crystal; space group; system; theory; remark; calculated energy band gap [eV]; observed
Ag2CoSnS4; I-4; -; DFT-LDA; doubtful: the gap is so narrow that the bands may be crossed or inverted; 0.02; -
Pt2AgS4; P2/m; -; r2SCANh; -; 0.99; -
Ir4AgCu; Amm2; uniaxial strain ε = +1.2% along [010]; DFT-LDA; -; 0.00; -
K4NiPtSe4; Cm; -; evGW0@PBEsol; -; 1.70; -
1T-tantalum disulfide; P-3m1; uniaxial strain ε = +2% along [11-20]; GGA-PBEsol; -; 0.00; -
TiNb4C4; I4/m; uniaxial strain ε = +2% along [110]; HSE; -; 0.00; -
Ru4Si3Ge3; C222; -; HSEsol; -; 0.82; -
C22H14N2O2S; C2/c; +1.6% equibiaxial strain in (100); HSE06+D3(BJ); -; 2.44; -
chromium monosilicide; P213; -; vdW-DF; -; 0.00; band gap = 0 eV (metallic, no gap)
Cs3MnO4; I-42m; same cell size and shape as Cs3ReO4; HSE; -; 3.67; -
Nb2Ir3Ru3; P-3m1; -; GGA-PBEsol; -; 0.00; -
CsRb3Pb2Sn2; Pm; -; HSE; -; 0.00; -
AgGaTe2; I-42d; +1% uniaxial strain along [110]; AM05; -; 0.39; unstrained AgGaTe2 (chalcopyrite, I-42d): band gap = 1.32 eV (direct)
uranium arsenide; P63/mmc; -; DFT-LDA; -; 0.00; UAs (Fm-3m): band gap = 0 eV (a metal, no gap)
Cd6S5Te; R3; at 1.5 GPa; HSE; -; 1.97; -
Au2CoSn; F-43m; -; SCAN; -; 0.00; -
PbTi3O7; P21/m; -3% uniaxial strain along [010]; HSE; -; 3.22; -
SnIn2GeP4; Fmm2; -3% equibiaxial strain in (001); HSE; -; 0.00; -
Mo2ZnO4; Fd-3m; uniaxial strain ε = +0.75% along [110]; PBEsol+DMFT; -; 0.00; -
W4Te5S3; Cm; -; RS-DDH; -; 1.10; -
HgCd3Se2Te2; R3m; -1% equibiaxial strain in (10-10); HSE; -; 0.62; -
Y3ScPt4Ag4; Cm; uniaxial strain ε = +1.2% along [100]; HSE; -; 0.00; -
C3H12TlN; R3m; 3 GPa; HSE06+D3; -; 5.54; -
MgAu5; P-62m; -; DFT-LDA; -; 0.00; -
MgHg2Te3; Imm2; -; WC; -; 0.17; -
V6WSi; Pm-3; -; BEEF-vdW; -; 0.00; -
Ni2GaSnAl; Cm; -; HISS; -; 0.00; -
LuRuZn4; F-43m; -; HISS+SOC; -; 0.00; -
GaScAl2N4; I-4m2; -; HSE; -; 2.69; -
Si3Ge4; C2/m; -; vdW-DF; -; 0.81; -
C5H7N3O3; P21/c; 6 GPa; rVV10; -; 1.60; -
Sn3SiS4Se4; P2/m; (100) biaxial strain, ε∥ = +1.5%, ε⊥ = 0; PBE0; -; 2.08; -